Simulation summary

r2SCAN predicts that Y5HfAs6 in C2/m has a nearest neighbours (Hf–As) of 2.77 Å and a nearest neighbours (Y–As) of 2.87 Å.

r²SCAN shifted to the HSE06 gap predicts that LiBaScS3 in Cmcm has a refractive index at 589 nm (along a) of 2.56, a refractive index at 589 nm (along b) of 2.44 and a refractive index at 589 nm (along c) of 2.51.

r2SCAN gives YAl11 in I4_1/amd a width of hyperbolic range of 0.00 eV and a mean interband ε2 from 800 to 2500 nm of 120.

r2SCAN gives MoRh4Pt3 in I4/mmm a colour CIELAB (L*) of 89, a colour CIELAB (a*) of 1, a colour CIELAB (b*) of 3 and a colour CIELAB (C*) of 3.

r2SCAN gives Nb2Pd9Ga in P4/mmm a volume of 15.1 Å³/atom.

r2SCAN gives SrCoIrB2 in I-4m2 a states at the Fermi level per eV per atom of its element (Sr 4d) of 0.16, a states at the Fermi level per eV per atom of its element (Co 3d) of 0.32, a states at the Fermi level per eV per atom of its element (Ir 5d) of 0.11 and a states at the Fermi level per eV per atom of its element (B 2p) of 0.11.

r²SCAN+rVV10 predicts that PtSe in R-3m has a wavelength (dip in reflectance) of 650 nm and a reflectance (dip in reflectance) of 48 %.

r²SCAN + SOC predicts that sillimanite-type LiZn(SO4)F has a valence spin splitting of 0.00 meV, a valence spin splitting coefficient α of 0.00 eV Å, a conduction spin splitting of 0.00 meV and a conduction spin splitting coefficient α of 0.00 eV Å.

r2SCAN gives Sc4PdPt2Au in R-3m an elastic constant (C11) of 194 GPa, an elastic constant (C12) of 107 GPa, an elastic constant (C13) of 104 GPa, an elastic constant (C33) of 185 GPa, an elastic constant (C44) of 41.7 GPa and an elastic constant (C14) of -4.3 GPa.

r2SCAN predicts that Mn4GaGeC2 in P-6m2 has a mean interband ε2 from 800 to 2500 nm of 33.

r2SCAN gives VRu3 in Pmm2 a unscreened plasma energy of free electrons of 5.49 eV, a least unscreened plasma energy over polarisations of 4.76 eV, a lowest plasmon of 10.84 eV, a plasmonic quality −ε1/ε2 at 633 nm of 0.02, a sunlight absorbed by an opaque piece of 29 % and a daylight through a 10 nm film of 7 %.

r2SCAN gives NdPdSb2 in P4/nmm an electrons per atom (filled shells, Nd 5d) of 2.2, a band centre from the Fermi level (filled shells, Nd 5d) of -2.47 eV, an electrons per atom (filled shells, Pd 4d) of 9.4, a band centre from the Fermi level (filled shells, Pd 4d) of -3.23 eV, an electrons per atom (filled shells, Sb 5s) of 1.6 and a band centre from the Fermi level (filled shells, Sb 5s) of -9.50 eV.

r2SCAN predicts that CaB2O4 in Pbcn has an electron density of states mass of 0.54 m_e, an effective density of conduction states at 300 K of 1e+19 per cm³, a distance to the next conduction band of 0.60 eV, a hole mass of 3.0 m_e, a hole density of states mass of 4.5 m_e and an effective density of valence states at 300 K of 2.4e+20 per cm³.

r2SCAN predicts that NaUVO6 in P2_1/c has a bulk over shear modulus of 1.68, a longitudinal sound speed of 3.51 km/s, a transverse sound speed of 2.02 km/s, a mean sound speed of 2.25 km/s, a Debye temperature of 275 K and a minimum lattice thermal conductivity of 0.71 W/(m K).

r2SCAN gives Sc4RhPdCu2 in R-3m a mean Bader basin volume (Sc) of 11.0 Å³, a mean Bader basin volume (Rh) of 26.5 Å³, a mean Bader basin volume (Pd) of 26.2 Å³ and a mean Bader basin volume (Cu) of 20.2 Å³.

r²SCAN+U predicts that Cu2CoMn3(PO4)6 in P1 has an elastic constant (C11) of 211 GPa, an elastic constant (C12) of 124 GPa, an elastic constant (C13) of 92.6 GPa, an elastic constant (C22) of 204 GPa, an elastic constant (C23) of 103 GPa and an elastic constant (C33) of 209 GPa.